DFT results

a-InGaO (In:Ga = 1:5), O atom (bonded to 2 In and 2 Ga; 2.68 Å from the defect) at an O vacancy holding one H (charge +1; as H on metal; the missing O was bonded to 1 In and 2 Ga; nearest metals Ga at 1.8 Å, In at 2.2 Å, Ga at 2.3 Å, Ga at 3.4 Å and Ga at 3.7 Å) by LAK on r2SCAN geometries (remark: such values missed their lab check; a learned potential made the glass) -> electric quadrupole coupling constant C_Q of the O-17 nucleus -3.05 MHz
low-density amorphous InGaZnO₄ (5.53 g/cm³), O atom (bonded to 1 In, 1 Ga and 1 Zn; 2.62 Å from the defect) at an O vacancy holding two H (charge 0; as two H on metals; the missing O was bonded to 2 In, 1 Ga and 1 Zn; nearest metals Ga at 1.7 Å, Zn at 2.1 Å, In at 2.5 Å, In at 2.8 Å and Ga at 2.9 Å) by HSE06 on r2SCAN geometries (remark: such values missed their lab check; a learned potential made the glass) -> electric quadrupole coupling constant C_Q of the O-17 nucleus 5.03 MHz
amorphous In-Ga-Zn oxide (In:Ga:Zn = 10:1:1), O atom (bonded to 3 In and 1 Zn at 1.95 to 2.38 Å), defect-free, quenched sample 4 by r2SCAN with semicore states (remark: such values missed their lab check; a learned potential made the glass) -> electric quadrupole coupling constant C_Q of the O-17 nucleus 2.46 MHz
a-InGaZnO (In:Ga:Zn = 1:3:2), O atom (bonded to 2 In and 1 Ga at 1.80 to 2.24 Å), quenched, defect-free, sample ID 4 by HSE06 on r2SCAN geometries (remark: such values missed their lab check; a learned potential made the glass) -> electric quadrupole coupling constant C_Q of the O-17 nucleus 5.57 MHz
amorphous In-Ga-Zn oxide (In:Ga:Zn = 2:2:1), O atom (bonded to 2 Ga and 1 Zn; 1.95 Å from the defect) at interstitial H (charge +1; as a hydroxyl; nearest metals Zn at 2.4 Å, In at 2.4 Å, Zn at 2.6 Å, Ga at 2.7 Å and Zn at 2.9 Å) by LAK on r2SCAN geometries (remark: such values missed their lab check; a learned potential made the glass) -> electric quadrupole coupling constant C_Q of the O-17 nucleus 4.67 MHz
a-InGaZnO (In:Ga:Zn = 5:1:3), O atom (bonded to 1 In and 3 Zn; to 1 In and 2 Zn without the defect; 3.98 Å from the defect) at interstitial H (charge +1; as a hydroxyl; nearest metals Zn at 2.3 Å, In at 2.6 Å, In at 2.7 Å, In at 2.8 Å and In at 2.9 Å) by DFT (r2SCAN) (remark: such values missed their lab check; a learned potential made the glass) -> electric quadrupole coupling constant C_Q of the O-17 nucleus -1.28 MHz, quadrupolar asymmetry 0.88
a-InGaZnO (In:Ga:Zn = 1:1:4), O atom (bonded to 1 Ga and 3 Zn; 3.43 Å from the defect) at an O vacancy holding one H (charge -1; as H on metal; the missing O was bonded to 4 Zn; nearest metals Zn at 1.5 Å, Zn at 1.7 Å, In at 2.1 Å, Zn at 2.7 Å and Zn at 3.3 Å) by DFT (r2SCAN) (remark: such values missed their lab check; a learned potential made the glass; it may ionize in a larger cell; metals trap two of the electrons, and in HSE06 such forms are almost never as stable as charge +1) -> electric quadrupole coupling constant C_Q of the O-17 nucleus -2.21 MHz, quadrupolar asymmetry 0.56
a-GaZnO (Ga:Zn = 2:1), O atom (bonded to 1 Ga and 3 Zn at 1.87 to 2.26 Å), quenched, defect-free, sample ID 1 by HSE06 on r2SCAN geometries (remark: such values missed their lab check; a learned potential made the glass) -> electric quadrupole coupling constant C_Q of the O-17 nucleus -2.80 MHz
a-InGaZnO (In:Ga:Zn = 4:1:1), O atom (bonded to 2 Ga and 1 Zn; 2.85 Å from the defect) at an O vacancy (charge 0; the missing O was bonded to 2 In and 2 Ga; nearest metals Ga at 1.5 Å, Ga at 1.7 Å, In at 2.3 Å, In at 2.4 Å and Ga at 3.4 Å) by DFT (r2SCAN) (remark: such values missed their lab check; a learned potential made the glass; the structure isn't a minimum in HSE06) -> electric quadrupole coupling constant C_Q of the O-17 nucleus 4.03 MHz, quadrupolar asymmetry 0.40
amorphous In-Zn oxide (In:Zn = 5:1), O atom (bonded to 3 In at 2.05 to 2.08 Å), defect-free, quenched sample 1 by LAK on r2SCAN geometries (remark: such values missed their lab check; a learned potential made the glass) -> electric quadrupole coupling constant C_Q of the O-17 nucleus 5.67 MHz
a-InZnO (In:Zn = 1:3), O atom (bonded to 1 In and 3 Zn; 3.11 Å from the defect) at interstitial H (charge -1; as H on metal; nearest metals Zn at 1.6 Å, Zn at 1.7 Å, In at 2.7 Å, Zn at 2.7 Å and In at 2.8 Å) by HSE06 on r2SCAN geometries (remark: such values missed their lab check; a learned potential made the glass; usually not the lowest form at this charge; the sign means little, as η is near 1) -> electric quadrupole coupling constant C_Q of the O-17 nucleus 3.07 MHz
a-InGaZnO (In:Ga:Zn = 1:1:2), O atom (bonded to 3 In and 1 Zn at 1.98 to 2.30 Å), quenched, defect-free, sample ID 4 by DFT (r2SCAN) (remark: such values missed their lab check; a learned potential made the glass) -> electric quadrupole coupling constant C_Q of the O-17 nucleus 3.35 MHz, quadrupolar asymmetry 0.54
a-InGaZnO (In:Ga:Zn = 4:2:3), O atom (bonded to 2 In and 2 Ga; 3.34 Å from the defect) at interstitial H (charge +1; as a hydroxyl; nearest metals Zn at 2.3 Å, Zn at 2.4 Å, In at 2.7 Å, In at 2.8 Å and Ga at 2.9 Å) by HSE06 on r2SCAN geometries (remark: such values missed their lab check; a learned potential made the glass; the structure isn't a minimum in HSE06; includes a lasting rearrangement of the glass) -> electric quadrupole coupling constant C_Q of the O-17 nucleus -2.15 MHz
amorphous In-Ga-Zn oxide (In:Ga:Zn = 2:1:1), O atom (bonded to 1 In, 1 Ga and 1 Zn; 2.72 Å from the defect) at an O vacancy holding one H (charge -1; as H on metal; the missing O was bonded to 1 In and 2 Ga; nearest metals Ga at 1.9 Å, In at 2.0 Å, Ga at 2.7 Å, Zn at 3.1 Å and Zn at 3.3 Å) by DFT (r2SCAN) (remark: such values missed their lab check; a learned potential made the glass; it may ionize in a larger cell; metals trap two of the electrons, and in HSE06 such forms are almost never as stable as charge +1) -> electric quadrupole coupling constant C_Q of the O-17 nucleus 5.08 MHz, quadrupolar asymmetry 0.61
amorphous In-Ga-Zn oxide (In:Ga:Zn = 1:3:6), O atom (bonded to 1 Ga and 2 Zn; 2.81 Å from the defect) at an O vacancy holding one H (charge +1; as H on metal; the missing O was bonded to 2 Ga and 2 Zn; nearest metals Ga at 1.9 Å, Zn at 2.1 Å, Zn at 2.5 Å, Ga at 3.0 Å and Zn at 3.1 Å) by LAK on r2SCAN geometries (remark: such values missed their lab check; a learned potential made the glass) -> electric quadrupole coupling constant C_Q of the O-17 nucleus 4.55 MHz
amorphous In-Ga-Zn oxide (In:Ga:Zn = 3:1:2), O atom (bonded to 2 In and 1 Ga at 1.83 to 2.22 Å), defect-free, quenched sample 2 by HSE06 on r2SCAN geometries (remark: such values missed their lab check; a learned potential made the glass) -> electric quadrupole coupling constant C_Q of the O-17 nucleus 4.81 MHz